Relaxed structures from a DFT study of these cases:
- H2 adsorbed on a full inhibitor layer of benzenethiol (bound by PhSH → C6H5S* + ½ H2; 2.8 per nm²) on bare TiN(100)
- the reaction C6H5S* + H2 → PhSH + H* at a full inhibitor layer of benzenethiol (bound by PhSH → C6H5S* + ½ H2; 2.8 per nm²) on bare TiN(100)

They can include metastable forms and reference structures, such as a clean host or a free molecule. Learned potentials proposed many of the starting structures, and made any amorphous part.

A slab (C30H27N80S5Ti80), relaxed in r2SCAN+rVV10 with the first 80 atoms held:
222
Lattice="13.3585 0 0 0 13.3585 0 0 0 30" pbc="T T F"
N 0 0 6
N 6.679 0 6
Ti 4.676 0.668 6
Ti 11.355 0.668 6
N 2.672 1.336 6
N 9.351 1.336 6
Ti 0.668 2.004 6
Ti 7.347 2.004 6
N 5.343 2.672 6
N 12.023 2.672 6
Ti 3.34 3.34 6
Ti 10.019 3.34 6
N 1.336 4.008 6
N 8.015 4.008 6
Ti 6.011 4.676 6
Ti 12.691 4.676 6
N 4.008 5.343 6
N 10.687 5.343 6
Ti 2.004 6.011 6
Ti 8.683 6.011 6
N 0 6.679 6
N 6.679 6.679 6
Ti 4.676 7.347 6
Ti 11.355 7.347 6
N 2.672 8.015 6
N 9.351 8.015 6
Ti 0.668 8.683 6
Ti 7.347 8.683 6
N 5.343 9.351 6
N 12.023 9.351 6
Ti 3.34 10.019 6
Ti 10.019 10.019 6
N 1.336 10.687 6
N 8.015 10.687 6
Ti 6.011 11.355 6
Ti 12.691 11.355 6
N 4.008 12.023 6
N 10.687 12.023 6
Ti 2.004 12.691 6
Ti 8.683 12.691 6
Ti 0 0 8.112
Ti 6.679 0 8.112
N 4.676 0.668 8.112
N 11.355 0.668 8.112
Ti 2.672 1.336 8.112
Ti 9.351 1.336 8.112
N 0.668 2.004 8.112
N 7.347 2.004 8.112
Ti 5.343 2.672 8.112
Ti 12.023 2.672 8.112
N 3.34 3.34 8.112
N 10.019 3.34 8.112
Ti 1.336 4.008 8.112
Ti 8.015 4.008 8.112
N 6.011 4.676 8.112
N 12.691 4.676 8.112
Ti 4.008 5.343 8.112
Ti 10.687 5.343 8.112
N 2.004 6.011 8.112
N 8.683 6.011 8.112
Ti 0 6.679 8.112
Ti 6.679 6.679 8.112
N 4.676 7.347 8.112
N 11.355 7.347 8.112
Ti 2.672 8.015 8.112
Ti 9.351 8.015 8.112
N 0.668 8.683 8.112
N 7.347 8.683 8.112
Ti 5.343 9.351 8.112
Ti 12.023 9.351 8.112
N 3.34 10.019 8.112
N 10.019 10.019 8.112
Ti 1.336 10.687 8.112
Ti 8.015 10.687 8.112
N 6.011 11.355 8.112
N 12.691 11.355 8.112
Ti 4.008 12.023 8.112
Ti 10.687 12.023 8.112
N 2.004 12.691 8.112
N 8.683 12.691 8.112
Ti 11.334 0.638 10.237
Ti 4.667 0.659 10.228
N 2.671 1.337 10.249
Ti 0.675 2.005 10.226
Ti 7.353 1.994 10.235
N 5.345 2.671 10.24
N 12.021 2.668 10.245
Ti 3.342 3.369 10.218
Ti 10.019 3.362 10.222
N 1.328 4.009 10.244
N 8.009 4.004 10.249
Ti 6.005 4.685 10.222
Ti 12.682 4.698 10.233
Ti 2.003 6.001 10.229
Ti 8.697 5.994 10.231
N 0.004 6.691 10.231
N 6.682 6.68 10.243
Ti 4.661 7.325 10.232
Ti 11.352 7.326 10.236
N 2.669 8.018 10.248
N 9.355 8.02 10.248
Ti 7.349 8.685 10.219
N 5.339 9.343 10.243
N 12.022 9.347 10.247
Ti 3.34 10.037 10.232
Ti 10.036 10.052 10.244
N 8.019 10.683 10.245
Ti 6.016 11.361 10.206
Ti 12.699 11.355 10.228
Ti 2.001 12.663 10.236
Ti 8.676 12.68 10.243
N 0.001 0.002 10.253
N 6.678 0.001 10.264
N 9.35 1.336 10.258
N 4.006 5.346 10.252
N 10.688 5.343 10.256
Ti 0.671 8.706 10.255
N 1.34 10.685 10.259
N 4.01 12.025 10.267
N 10.687 12.023 10.264
Ti 5.354 2.68 12.232
Ti 12.028 2.679 12.238
Ti 6.671 6.683 12.236
Ti 2.675 8.008 12.247
Ti 9.353 8.005 12.246
N 6.033 11.304 12.194
N 4.659 0.713 12.308
N 11.358 0.693 12.347
Ti 9.331 1.337 12.277
Ti 2.664 1.351 12.275
N 0.664 2.007 12.336
N 3.34 3.341 12.278
N 10.017 3.328 12.29
Ti 1.329 4.002 12.273
Ti 8.013 4.008 12.29
N 6.019 4.678 12.329
N 12.704 4.671 12.326
N 1.988 6.018 12.327
N 8.669 6.022 12.349
Ti 13.346 6.689 12.265
N 7.346 8.673 12.327
Ti 5.348 9.339 12.27
Ti 12.012 9.365 12.261
N 3.359 10.009 12.33
Ti 8.023 10.666 12.282
N 12.702 11.346 12.279
N 2.015 12.713 12.345
Ti 6.648 13.349 12.348
Ti 13.357 13.355 12.262
N 7.34 1.999 12.367
Ti 4 5.336 12.413
Ti 10.681 5.336 12.414
N 4.671 7.344 12.375
N 11.347 7.355 12.365
N 0.672 8.691 12.389
N 10.019 10.018 12.382
Ti 4.034 12.049 12.352
Ti 10.693 12.04 12.446
N 8.669 12.69 12.363
Ti 1.371 10.68 12.458
H 13.065 6.437 14.367
H 0.24 6.98 14.397
H 12.304 9.787 14.516
S 5.435 12.545 14.601
H 2.39 8.329 14.8
S 1.537 11.178 14.831
S 11.084 12.445 14.832
S 10.703 5.026 14.869
S 3.854 5.108 14.879
C 6.106 10.957 14.924
H 7.844 5.357 14.955
C 5.242 9.852 15.049
H 4.171 10.023 15.02
C 7.495 10.739 15.011
H 8.181 11.582 14.958
H 4.304 2.234 15.061
C 3.234 2.415 15.106
C 2.753 3.74 15.056
C 9.389 3.874 15.078
C 8.054 4.301 15.083
C 1.368 3.93 15.169
H 0.975 4.939 15.188
H 2.765 0.332 15.344
C 2.367 1.34 15.279
H 10.662 2.134 15.287
C 9.641 2.504 15.288
C 5.751 8.581 15.333
C 7.987 9.46 15.285
C 0.993 1.553 15.429
C 0.503 2.848 15.377
C 7.017 3.416 15.395
H 6.005 3.808 15.448
H 9.055 9.315 15.383
C 11.625 9.764 15.371
H 12.804 3.058 15.508
H 5.059 7.757 15.48
C 7.123 8.384 15.463
H 0.329 0.708 15.588
C 8.601 1.627 15.577
C 7.287 2.084 15.661
H 7.521 7.41 15.724
H 8.839 0.583 15.756
H 11.949 7.684 15.789
C 1.933 8.571 15.759
C 11.034 10.965 15.785
H 6.493 1.397 15.922
C 1.458 9.865 15.996
C 11.494 8.606 16.124
H 2.27 6.607 16.53
C 1.871 7.593 16.744
C 10.385 10.983 17.026
C 10.804 8.627 17.33
C 0.938 10.155 17.266
H 9.948 11.912 17.375
H 0.564 11.153 17.462
C 10.276 9.829 17.79
H 10.703 7.719 17.911
C 1.334 7.889 17.991
C 0.876 9.178 18.246
H 9.756 9.867 18.74
H 1.285 7.126 18.757
H 0.456 9.424 19.215

A slab (C30H27N80S5Ti80), relaxed in r2SCAN+rVV10 with the first 80 atoms held:
222
Lattice="13.3585 0 0 0 13.3585 0 0 0 30" pbc="T T F"
N 0 0 6
N 6.679 0 6
Ti 4.676 0.668 6
Ti 11.355 0.668 6
N 2.672 1.336 6
N 9.351 1.336 6
Ti 0.668 2.004 6
Ti 7.347 2.004 6
N 5.343 2.672 6
N 12.023 2.672 6
Ti 3.34 3.34 6
Ti 10.019 3.34 6
N 1.336 4.008 6
N 8.015 4.008 6
Ti 6.011 4.676 6
Ti 12.691 4.676 6
N 4.008 5.343 6
N 10.687 5.343 6
Ti 2.004 6.011 6
Ti 8.683 6.011 6
N 0 6.679 6
N 6.679 6.679 6
Ti 4.676 7.347 6
Ti 11.355 7.347 6
N 2.672 8.015 6
N 9.351 8.015 6
Ti 0.668 8.683 6
Ti 7.347 8.683 6
N 5.343 9.351 6
N 12.023 9.351 6
Ti 3.34 10.019 6
Ti 10.019 10.019 6
N 1.336 10.687 6
N 8.015 10.687 6
Ti 6.011 11.355 6
Ti 12.691 11.355 6
N 4.008 12.023 6
N 10.687 12.023 6
Ti 2.004 12.691 6
Ti 8.683 12.691 6
Ti 0 0 8.112
Ti 6.679 0 8.112
N 4.676 0.668 8.112
N 11.355 0.668 8.112
Ti 2.672 1.336 8.112
Ti 9.351 1.336 8.112
N 0.668 2.004 8.112
N 7.347 2.004 8.112
Ti 5.343 2.672 8.112
Ti 12.023 2.672 8.112
N 3.34 3.34 8.112
N 10.019 3.34 8.112
Ti 1.336 4.008 8.112
Ti 8.015 4.008 8.112
N 6.011 4.676 8.112
N 12.691 4.676 8.112
Ti 4.008 5.343 8.112
Ti 10.687 5.343 8.112
N 2.004 6.011 8.112
N 8.683 6.011 8.112
Ti 0 6.679 8.112
Ti 6.679 6.679 8.112
N 4.676 7.347 8.112
N 11.355 7.347 8.112
Ti 2.672 8.015 8.112
Ti 9.351 8.015 8.112
N 0.668 8.683 8.112
N 7.347 8.683 8.112
Ti 5.343 9.351 8.112
Ti 12.023 9.351 8.112
N 3.34 10.019 8.112
N 10.019 10.019 8.112
Ti 1.336 10.687 8.112
Ti 8.015 10.687 8.112
N 6.011 11.355 8.112
N 12.691 11.355 8.112
Ti 4.008 12.023 8.112
Ti 10.687 12.023 8.112
N 2.004 12.691 8.112
N 8.683 12.691 8.112
Ti 11.334 0.637 10.237
Ti 4.668 0.659 10.228
Ti 0.674 2.006 10.226
Ti 7.353 1.994 10.235
N 5.344 2.671 10.24
N 12.021 2.667 10.245
Ti 3.341 3.369 10.217
Ti 10.019 3.361 10.222
N 1.327 4.009 10.244
N 8.009 4.003 10.249
Ti 6.005 4.685 10.222
Ti 12.681 4.699 10.234
Ti 2.003 6.001 10.229
Ti 8.698 5.993 10.231
N 0.004 6.691 10.231
N 6.682 6.68 10.243
Ti 4.66 7.325 10.233
Ti 11.352 7.327 10.235
N 2.668 8.018 10.248
N 9.355 8.019 10.248
Ti 7.348 8.685 10.219
N 5.339 9.343 10.243
N 12.022 9.348 10.247
Ti 3.34 10.037 10.232
Ti 10.035 10.052 10.244
N 8.019 10.683 10.245
Ti 6.015 11.36 10.207
Ti 12.699 11.354 10.228
Ti 2.001 12.663 10.236
Ti 8.677 12.68 10.243
N 0.001 0.002 10.254
N 6.678 0 10.264
N 2.671 1.337 10.25
N 9.349 1.336 10.258
N 4.005 5.345 10.251
N 10.688 5.344 10.256
Ti 0.669 8.705 10.256
N 1.34 10.684 10.26
N 4.009 12.025 10.267
N 10.687 12.022 10.264
Ti 5.354 2.68 12.232
Ti 12.027 2.679 12.238
Ti 6.671 6.683 12.235
Ti 2.675 8.008 12.247
Ti 9.352 8.003 12.246
N 6.033 11.304 12.194
N 4.659 0.712 12.307
N 11.357 0.693 12.348
Ti 9.33 1.337 12.277
Ti 2.664 1.352 12.275
N 0.664 2.007 12.337
N 3.339 3.34 12.277
N 10.017 3.328 12.29
Ti 1.329 4.001 12.273
Ti 8.012 4.009 12.291
N 6.019 4.678 12.329
N 12.704 4.671 12.326
N 1.987 6.018 12.327
N 8.669 6.022 12.349
Ti 13.346 6.69 12.266
N 7.345 8.673 12.326
Ti 5.348 9.338 12.271
Ti 12.01 9.367 12.261
N 3.359 10.009 12.33
Ti 8.024 10.666 12.283
N 12.701 11.346 12.279
N 2.015 12.713 12.345
Ti 6.647 13.348 12.348
Ti -0.001 13.355 12.262
N 7.34 1.999 12.367
Ti 4 5.335 12.412
Ti 10.681 5.336 12.413
N 4.671 7.343 12.376
N 11.347 7.355 12.363
N 0.672 8.691 12.389
N 10.019 10.018 12.381
Ti 4.033 12.049 12.353
Ti 10.693 12.041 12.447
N 8.669 12.69 12.363
Ti 1.371 10.678 12.458
H 13.054 6.447 14.369
H 0.245 6.974 14.4
H 12.305 9.79 14.517
S 5.428 12.542 14.601
H 2.411 8.337 14.8
S 1.535 11.178 14.831
S 11.082 12.447 14.831
S 10.699 5.034 14.87
S 3.852 5.096 14.874
C 6.101 10.956 14.924
H 4.293 2.22 15.046
H 7.841 5.361 14.956
C 5.239 9.849 15.047
H 4.167 10.018 15.017
C 7.49 10.741 15.01
H 8.175 11.586 14.958
C 3.224 2.405 15.097
C 2.747 3.732 15.051
C 9.387 3.88 15.078
C 8.051 4.305 15.083
C 1.364 3.928 15.17
H 0.975 4.938 15.19
H 2.749 0.324 15.346
C 2.354 1.334 15.279
H 10.66 2.14 15.287
C 9.64 2.509 15.288
C 5.751 8.579 15.332
C 7.985 9.463 15.284
C 0.981 1.552 15.435
C 0.496 2.849 15.382
C 7.014 3.419 15.391
H 6.002 3.809 15.441
H 9.054 9.321 15.381
C 11.623 9.765 15.369
H 12.798 3.062 15.517
H 5.061 7.753 15.478
C 7.123 8.385 15.462
H 0.315 0.71 15.6
C 8.6 1.631 15.573
C 7.285 2.087 15.655
H 7.524 7.412 15.723
H 8.838 0.588 15.751
H 11.946 7.684 15.786
C 1.941 8.571 15.755
C 11.032 10.966 15.783
H 6.491 1.399 15.913
C 1.451 9.86 15.991
C 11.491 8.605 16.121
H 2.292 6.609 16.523
C 1.88 7.589 16.736
C 10.381 10.983 17.023
C 10.797 8.626 17.325
C 0.913 10.139 17.255
H 9.943 11.911 17.372
H 0.524 11.131 17.451
C 10.268 9.827 17.785
H 10.693 7.716 17.903
C 1.327 7.876 17.978
C 0.852 9.159 18.232
H 1.278 7.11 18.742
H 9.745 9.863 18.733
H 0.419 9.398 19.196

A slab (C30H25N80S5Ti80), relaxed in r2SCAN+rVV10 with the first 80 atoms held:
220
Lattice="13.3585 0 0 0 13.3585 0 0 0 30" pbc="T T F"
N 0 0 6
N 6.679 0 6
Ti 4.676 0.668 6
Ti 11.355 0.668 6
N 2.672 1.336 6
N 9.351 1.336 6
Ti 0.668 2.004 6
Ti 7.347 2.004 6
N 5.343 2.672 6
N 12.023 2.672 6
Ti 3.34 3.34 6
Ti 10.019 3.34 6
N 1.336 4.008 6
N 8.015 4.008 6
Ti 6.011 4.676 6
Ti 12.691 4.676 6
N 4.008 5.343 6
N 10.687 5.343 6
Ti 2.004 6.011 6
Ti 8.683 6.011 6
N 0 6.679 6
N 6.679 6.679 6
Ti 4.676 7.347 6
Ti 11.355 7.347 6
N 2.672 8.015 6
N 9.351 8.015 6
Ti 0.668 8.683 6
Ti 7.347 8.683 6
N 5.343 9.351 6
N 12.023 9.351 6
Ti 3.34 10.019 6
Ti 10.019 10.019 6
N 1.336 10.687 6
N 8.015 10.687 6
Ti 6.011 11.355 6
Ti 12.691 11.355 6
N 4.008 12.023 6
N 10.687 12.023 6
Ti 2.004 12.691 6
Ti 8.683 12.691 6
Ti 0 0 8.112
Ti 6.679 0 8.112
N 4.676 0.668 8.112
N 11.355 0.668 8.112
Ti 2.672 1.336 8.112
Ti 9.351 1.336 8.112
N 0.668 2.004 8.112
N 7.347 2.004 8.112
Ti 5.343 2.672 8.112
Ti 12.023 2.672 8.112
N 3.34 3.34 8.112
N 10.019 3.34 8.112
Ti 1.336 4.008 8.112
Ti 8.015 4.008 8.112
N 6.011 4.676 8.112
N 12.691 4.676 8.112
Ti 4.008 5.343 8.112
Ti 10.687 5.343 8.112
N 2.004 6.011 8.112
N 8.683 6.011 8.112
Ti 0 6.679 8.112
Ti 6.679 6.679 8.112
N 4.676 7.347 8.112
N 11.355 7.347 8.112
Ti 2.672 8.015 8.112
Ti 9.351 8.015 8.112
N 0.668 8.683 8.112
N 7.347 8.683 8.112
Ti 5.343 9.351 8.112
Ti 12.023 9.351 8.112
N 3.34 10.019 8.112
N 10.019 10.019 8.112
Ti 1.336 10.687 8.112
Ti 8.015 10.687 8.112
N 6.011 11.355 8.112
N 12.691 11.355 8.112
Ti 4.008 12.023 8.112
Ti 10.687 12.023 8.112
N 2.004 12.691 8.112
N 8.683 12.691 8.112
Ti 11.335 0.64 10.241
Ti 4.67 0.66 10.228
N 2.672 1.336 10.25
Ti 0.676 2.008 10.225
Ti 7.355 1.993 10.235
N 5.345 2.671 10.241
N 12.02 2.665 10.244
Ti 3.341 3.369 10.218
Ti 10.02 3.363 10.223
N 1.328 4.009 10.242
N 8.009 4.004 10.249
Ti 6.003 4.686 10.224
Ti 12.677 4.685 10.223
Ti 2.012 5.996 10.222
Ti 8.698 5.992 10.23
N 0.003 6.691 10.248
N 6.683 6.68 10.243
Ti 4.661 7.326 10.23
Ti 11.342 7.331 10.229
N 2.668 8.019 10.247
N 9.353 8.019 10.248
Ti 0.672 8.72 10.245
Ti 7.352 8.684 10.22
N 5.341 9.343 10.242
N 12.022 9.347 10.245
Ti 3.343 10.036 10.231
Ti 10.039 10.051 10.246
N 8.02 10.683 10.244
Ti 6.015 11.362 10.206
Ti 12.694 11.353 10.23
Ti 2.001 12.66 10.236
Ti 8.677 12.68 10.244
N 0.001 0.002 10.253
N 6.679 0 10.264
N 9.351 1.336 10.259
N 4.008 5.346 10.251
N 10.688 5.344 10.255
N 1.34 10.687 10.26
N 4.01 12.026 10.268
N 10.687 12.024 10.265
Ti 5.355 2.68 12.233
Ti 12.028 2.677 12.237
Ti 6.672 6.685 12.235
Ti 13.351 6.688 12.234
Ti 2.67 8.007 12.247
Ti 9.353 8.002 12.247
N 6.033 11.304 12.193
N 4.66 0.713 12.312
Ti 9.331 1.337 12.279
Ti 2.664 1.354 12.271
N 0.665 2.008 12.334
N 3.34 3.34 12.279
N 10.019 3.329 12.29
Ti 1.326 4.006 12.276
Ti 8.014 4.009 12.291
N 6.02 4.678 12.329
N 12.704 4.679 12.325
N 1.981 6.023 12.331
N 8.668 6.022 12.345
N 7.345 8.672 12.323
Ti 5.346 9.338 12.269
Ti 12.01 9.36 12.273
N 3.36 10.008 12.327
Ti 8.024 10.665 12.283
N 12.703 11.35 12.278
N 2.016 12.716 12.345
Ti 0.001 13.357 12.26
N 11.358 0.691 12.357
N 7.341 2 12.366
Ti 4.002 5.338 12.408
Ti 10.689 5.34 12.421
N 4.671 7.345 12.371
N 11.355 7.349 12.368
N 0.671 8.681 12.388
N 10.017 10.017 12.375
Ti 10.695 12.042 12.45
Ti 4.037 12.051 12.355
N 8.671 12.69 12.365
Ti 6.649 13.347 12.35
Ti 1.377 10.685 12.451
H 12.489 9.853 14.352
S 5.449 12.539 14.606
H 2.411 8.334 14.786
S 1.565 11.189 14.823
S 3.861 5.121 14.871
S 10.667 5.056 14.872
H 7.806 5.335 14.943
C 6.115 10.946 14.919
H 8.201 11.549 14.935
S 11.049 12.351 14.858
C 2.709 3.797 15.041
H 4.173 10.03 15.032
C 7.504 10.714 14.99
H 4.217 2.25 15.12
C 3.151 2.46 15.138
C 9.376 3.878 15.07
C 1.326 4.03 15.105
C 8.033 4.283 15.073
H 0.957 5.051 15.083
C 5.243 9.849 15.051
C 7.985 9.426 15.247
C 11.772 9.681 15.16
C 2.252 1.414 15.323
H 10.676 2.16 15.289
C 9.649 2.512 15.286
C 0.429 2.976 15.324
C 5.741 8.573 15.329
H 9.053 9.267 15.324
H 2.621 0.397 15.421
C 0.881 1.67 15.434
H 12.734 3.22 15.421
C 7.01 3.382 15.388
H 5.992 3.759 15.44
H 12.247 7.599 15.37
C 7.113 8.36 15.438
H 5.042 7.756 15.483
H 0.189 0.85 15.604
C 8.623 1.619 15.579
C 7.302 2.057 15.661
H 7.505 7.381 15.69
C 1.951 8.576 15.744
C 11.111 10.799 15.688
H 8.877 0.581 15.767
C 11.724 8.448 15.796
H 6.518 1.36 15.926
C 1.479 9.871 15.984
H 2.279 6.609 16.51
C 1.881 7.594 16.724
C 10.491 10.662 16.935
C 11.046 8.31 17.001
C 0.947 10.155 17.25
H 0.573 11.153 17.447
H 10.004 11.523 17.377
H 11.003 7.345 17.489
C 10.465 9.432 17.583
C 1.335 7.887 17.968
C 0.874 9.174 18.225
H 9.963 9.348 18.54
H 1.278 7.12 18.731
H 0.446 9.416 19.191

A slab (C24H21N80S4Ti80), relaxed in r2SCAN+rVV10 with the first 80 atoms held:
209
Lattice="13.3585 0 0 0 13.3585 0 0 0 30" pbc="T T F"
N 0 0 6
N 6.679 0 6
Ti 4.676 0.668 6
Ti 11.355 0.668 6
N 2.672 1.336 6
N 9.351 1.336 6
Ti 0.668 2.004 6
Ti 7.347 2.004 6
N 5.343 2.672 6
N 12.023 2.672 6
Ti 3.34 3.34 6
Ti 10.019 3.34 6
N 1.336 4.008 6
N 8.015 4.008 6
Ti 6.011 4.676 6
Ti 12.691 4.676 6
N 4.008 5.343 6
N 10.687 5.343 6
Ti 2.004 6.011 6
Ti 8.683 6.011 6
N 0 6.679 6
N 6.679 6.679 6
Ti 4.676 7.347 6
Ti 11.355 7.347 6
N 2.672 8.015 6
N 9.351 8.015 6
Ti 0.668 8.683 6
Ti 7.347 8.683 6
N 5.343 9.351 6
N 12.023 9.351 6
Ti 3.34 10.019 6
Ti 10.019 10.019 6
N 1.336 10.687 6
N 8.015 10.687 6
Ti 6.011 11.355 6
Ti 12.691 11.355 6
N 4.008 12.023 6
N 10.687 12.023 6
Ti 2.004 12.691 6
Ti 8.683 12.691 6
Ti 0 0 8.112
Ti 6.679 0 8.112
N 4.676 0.668 8.112
N 11.355 0.668 8.112
Ti 2.672 1.336 8.112
Ti 9.351 1.336 8.112
N 0.668 2.004 8.112
N 7.347 2.004 8.112
Ti 5.343 2.672 8.112
Ti 12.023 2.672 8.112
N 3.34 3.34 8.112
N 10.019 3.34 8.112
Ti 1.336 4.008 8.112
Ti 8.015 4.008 8.112
N 6.011 4.676 8.112
N 12.691 4.676 8.112
Ti 4.008 5.343 8.112
Ti 10.687 5.343 8.112
N 2.004 6.011 8.112
N 8.683 6.011 8.112
Ti 0 6.679 8.112
Ti 6.679 6.679 8.112
N 4.676 7.347 8.112
N 11.355 7.347 8.112
Ti 2.672 8.015 8.112
Ti 9.351 8.015 8.112
N 0.668 8.683 8.112
N 7.347 8.683 8.112
Ti 5.343 9.351 8.112
Ti 12.023 9.351 8.112
N 3.34 10.019 8.112
N 10.019 10.019 8.112
Ti 1.336 10.687 8.112
Ti 8.015 10.687 8.112
N 6.011 11.355 8.112
N 12.691 11.355 8.112
Ti 4.008 12.023 8.112
Ti 10.687 12.023 8.112
N 2.004 12.691 8.112
N 8.683 12.691 8.112
Ti 11.339 0.632 10.223
Ti 4.673 0.674 10.246
N 2.665 1.331 10.246
N 9.343 1.332 10.25
Ti 0.663 2.008 10.224
Ti 7.328 1.994 10.236
N 12.019 2.67 10.242
Ti 10.021 3.336 10.221
Ti 3.337 3.354 10.202
N 1.331 4.009 10.24
N 8.013 4.004 10.242
Ti 6.005 4.672 10.217
Ti 12.703 4.706 10.223
N 10.688 5.344 10.242
Ti 8.687 6.016 10.224
N 0.007 6.687 10.236
N 6.68 6.681 10.239
Ti 4.667 7.335 10.236
Ti 11.384 7.342 10.227
N 9.362 8.024 10.244
Ti 7.347 8.693 10.211
N 5.338 9.348 10.242
N 12.027 9.349 10.249
Ti 3.335 10.031 10.243
Ti 10.033 10.051 10.243
N 8.019 10.688 10.242
Ti 12.706 11.344 10.233
Ti 6.011 11.362 10.21
Ti 2.003 12.665 10.232
Ti 8.672 12.685 10.242
N 6.673 0.002 10.269
N 5.337 2.674 10.263
N 4.002 5.345 10.261
Ti 1.986 6.008 10.252
N 2.674 8.014 10.261
Ti 0.674 8.681 10.252
N 1.341 10.679 10.26
N 4.009 12.027 10.275
N 10.688 12.02 10.261
N 0 13.356 10.25
Ti 9.335 1.327 12.249
Ti 12.018 2.67 12.229
N 3.288 3.32 12.193
Ti 8.023 4.006 12.232
Ti 10.685 5.348 12.237
Ti 6.688 6.689 12.233
Ti 9.352 8.017 12.237
N 6.031 11.309 12.191
N 4.65 0.713 12.336
N 11.349 0.693 12.328
Ti 2.646 1.34 12.27
N 0.651 2 12.33
Ti 5.327 2.707 12.339
Ti 1.318 4.002 12.284
N 6.054 4.697 12.299
N 12.675 4.666 12.345
Ti 4.024 5.322 12.346
Ti 2.681 7.999 12.281
N 7.354 8.68 12.307
Ti 5.356 9.336 12.28
Ti 12.017 9.358 12.271
N 3.36 10.007 12.347
Ti 8.03 10.675 12.282
N 12.707 11.344 12.288
N 2.007 12.712 12.337
Ti 13.345 13.35 12.259
Ti 6.641 0.004 12.365
N 7.336 2.011 12.404
N 10.017 3.34 12.384
N 2.012 6.007 12.371
N 8.687 6.016 12.388
Ti 13.342 6.669 12.435
N 4.681 7.332 12.384
N 11.342 7.348 12.36
N 0.67 8.684 12.359
N 10.024 10.019 12.382
Ti 1.379 10.686 12.443
Ti 4.039 12.048 12.363
Ti 10.693 12.034 12.436
N 8.671 12.695 12.357
H 13.334 6.593 14.191
H 12.462 9.93 14.446
H 1.628 8.097 14.543
S 4.476 4.022 14.618
S 5.551 12.529 14.635
H 1.753 5.085 14.817
S 1.55 11.063 14.841
S 11.099 12.5 14.814
C 2.923 3.26 14.927
C 1.729 4.009 14.947
C 5.446 9.807 14.947
H 4.371 9.937 14.907
C 6.273 10.949 14.885
C 7.666 10.766 14.985
H 8.329 11.627 14.978
H 3.737 1.27 15.134
C 2.831 1.868 15.116
C 0.506 3.396 15.237
C 5.987 8.544 15.204
C 8.191 9.489 15.229
H 12.979 4.023 15.286
H 5.313 7.7 15.307
H 9.262 9.378 15.342
C 11.818 9.858 15.323
C 1.6 1.269 15.396
C 2.173 8.404 15.433
C 7.36 8.383 15.364
C 0.435 2.028 15.474
H 1.565 0.198 15.564
H 7.779 7.41 15.594
H 12.85 1.545 15.707
H 12.346 7.822 15.704
C 2.156 9.75 15.826
C 11.157 11.014 15.761
H 2.77 6.404 15.931
C 11.817 8.693 16.078
C 2.753 7.439 16.251
C 10.537 10.98 17.016
C 2.697 10.085 17.077
C 11.163 8.664 17.307
H 2.686 11.122 17.39
H 10.035 11.869 17.378
C 3.308 7.785 17.475
C 10.542 9.817 17.777
H 11.16 7.759 17.901
C 3.263 9.114 17.887
H 3.762 7.028 18.102
H 10.046 9.812 18.74
H 3.683 9.401 18.845
